[DFT-PBEsol] AlInN2 (space group P3m1, #156), +1% strain applied along the [0001] axis: energy relative to the unstrained cell = 1.093 meV/atom, uniaxial stress, positive in tension = 2.855 GPa
[Tersoff (force field)] OZn, +1% strain applied along the [0001] axis: energy relative to the unstrained cell = 0.546 meV/atom, uniaxial stress, positive in tension = 1.502 GPa
[DFT (LDA)] SSe2Sn4Te (space group Pmm2, #25), biaxially strained by -2% in the (001) plane: energy relative to the unstrained cell = 7.808 meV/atom, mean in-plane stress, positive in tension = -2.389 GPa
[DFT (LDA)] half-Heusler LiMgP (space group F-43m), +1% uniaxial strain along [110], other dimensions held: energy relative to the unstrained cell = 0.600 meV/atom, uniaxial stress, positive in tension = 1.174 GPa
[DFT-PBE] GeO8Zr3 (space group I-42m, #121), -2% strain applied along the [110] axis: energy relative to the unstrained cell = 3.816 meV/atom, uniaxial stress, positive in tension = -5.286 GPa
[CHGNet 0.3.0 (machine-learned potential)] zinc-blende AlAs (space group F-43m), -0.8% biaxial strain in the (110) plane: energy relative to the unstrained cell = 0.431 meV/atom, mean in-plane stress, positive in tension = -0.502 GPa
[DFT-PBEsol] rutile O2Ti, biaxially strained by +1.2% in the (001) plane: energy relative to the unstrained cell = 3.035 meV/atom, mean in-plane stress, positive in tension = 4.216 GPa
[rev-vdW-DF2] PtSe8Sn3 (space group P-3m1, #164), biaxially strained by +0.8% in the (0001) plane: energy relative to the unstrained cell = 1.102 meV/atom, mean in-plane stress, positive in tension = 0.896 GPa
[PET-OMAD-S (machine-learned potential)] MoReS2Te2, nanosheet, -2.4% uniaxial strain along the shortest lattice vector: energy relative to the unstrained cell = 1.729 meV/atom, uniaxial stress, positive in tension = 0.076 N/m
[EAM (force field)] CsCl-type AgMg, +1.5% strain applied along the [110] axis: energy relative to the unstrained cell = -0.160 meV/atom, uniaxial stress, positive in tension = -0.087 GPa
[DFT (LDA)] wurtzite HgTe, biaxially strained by -0.75% in the (11-20) plane: energy relative to the unstrained cell = 0.750 meV/atom, mean in-plane stress, positive in tension = -0.484 GPa
[PET-OMAD-S (machine-learned potential)] hexagonal Mg2Ni, biaxially strained by -1.2% in the (10-10) plane: energy relative to the unstrained cell = 2.032 meV/atom, mean in-plane stress, positive in tension = -1.650 GPa
[DFT-PBEsol] Al2PBi (space group P3m1), +2.4% biaxial strain in the (11-20) plane, other dimensions held: energy relative to the unstrained cell = 12.22 meV/atom, mean in-plane stress, positive in tension = 2.988 GPa
[PET-OMAD-S+D3(BJ) (machine-learned potential)] Ca2GeN4Ti (space group I-4, #82), -1% strain applied along the [100] axis: energy relative to the unstrained cell = -7.125 meV/atom, uniaxial stress, positive in tension = 0.242 GPa
[DFT-PBEsol] InN2Sc (space group C2/m, #12), ε_biax = -2.25% in the (001) plane, all other strains zero (remark: doubtful): energy relative to the unstrained cell = 18.97 meV/atom
[DFT-PBEsol] HfO8Ti2Zr (space group C222, #21), biaxially strained by +0.75% in the (001) plane: energy relative to the unstrained cell = 0.752 meV/atom, mean in-plane stress, positive in tension = 1.460 GPa
[DFT-PBE] Ge3N8Si3 (space group Pm, #6), biaxially strained by +3% in the (100) plane (remark: doubtful): energy relative to the unstrained cell = 22.15 meV/atom
[vdW-DF-cx] wurtzite SiGe (space group P63mc), +3.6% biaxial strain in the (0001) plane: energy relative to the unstrained cell = 31.28 meV/atom, mean in-plane stress, positive in tension = 5.867 GPa
[rev-vdW-DF2] MoO3 (space group Cmcm, #63), -1.2% strain applied along the [001] axis: energy relative to the unstrained cell = 1.442 meV/atom, uniaxial stress, positive in tension = -3.018 GPa
[DFT-r2SCAN] Hg2MgSeTe2 (space group P3m1, #156), shear strain of +0.75% between the [0001] and [11-20] directions: energy relative to the unstrained cell = 0.069 meV/atom, shear stress = 0.089 GPa
[PBE+D3(BJ)] Pb2S6Ti (space group P-3m1, #164), biaxially strained by -0.75% in the (0001) plane: energy relative to the unstrained cell = 0.937 meV/atom, mean in-plane stress, positive in tension = -0.896 GPa
[DFT-PBEsol] Cu2In2S3Se (space group C2, #5), biaxially strained by -0.5% in the (001) plane: energy relative to the unstrained cell = 0.361 meV/atom, mean in-plane stress, positive in tension = -0.475 GPa
[PET-OMat-S (machine-learned potential)] perovskite O3SrV, biaxially strained by -1% in the (110) plane: energy relative to the unstrained cell = 2.265 meV/atom, mean in-plane stress, positive in tension = -3.091 GPa
[DFT-PBEsol] rock-salt NaF (space group Fm-3m), +1.5% biaxial strain in the (111) plane: energy relative to the unstrained cell = 1.575 meV/atom, mean in-plane stress, positive in tension = 1.329 GPa